Calculated properties

Crystal, Symmetry, Functional, ΔHf [eV atom⁻¹]
YCu3Ge, P4mm, r²SCAN+SOC, -0.4
ordered Cs0.5Li0.5ZnP, P-3m1, PET-OMat-S (machine-learned potential), -0.5